At the r²SCAN level, Cd3 Hg1 Se5 Sn1 (R3m, #160) shows a D_calc of 7.285 g cm⁻³, an average nearest-neighbor distance ⟨dNN⟩ of 2.849 Å, an a of 4.077 Å, a lattice parameter c of 49.93 Å and a mean bond length between the Hg site and its 6 nearest neighbours of 2.911 Å. At the SevenNet-0 (machine-learned potential) level, Ca2 Fe1 Rh3 (R3̄m, #166) (remark: not the ground state) shows a formation enthalpy of -0.37 eV atom⁻¹. According to HSE06, magnesium orthostannate (Cmc2₁, #36) has a computed band gap Eg of 4.33 eV. According to LDA, Cd2 Mg3 S6 Zn1 (P4̄m2, #115) has an orientationally averaged effective hole mass (harmonic average) of 0.507 m_e.